- rutile GeO2 in P42/mnm, Si on Ge's site next to a vacancy of O, charge +1, spin 1/2, about C2v symmetry, nucleus: Ge with 5 O at 1.83 to 1.90 Å, with the most spin, mean of 2 alike: r²SCAN on HSE06 geometries (remark: this charge is never the stable one; the isotropic part lacks core polarization) isotropic ⁷³Ge hyperfine constant -215 MHz, ⁷³Ge dipolar hyperfine constant T (A∥ = a_iso + 2T) -7.00 MHz
- germanium-I, S_{Ge}-Si_{Ge} associate, at the measured lattice, charge +1, spin 1/2, about Cs symmetry, nucleus: Ge with 4 Ge at 2.44 to 2.45 Å, 3.92 Å from the atom with the most spin: PBEsol on HSE06 geometries (remark: the isotropic part lacks core polarization) isotropic ⁷³Ge hyperfine constant -13.3 MHz, ⁷³Ge dipolar hyperfine constant T (A∥ = a_iso + 2T) -1.00 MHz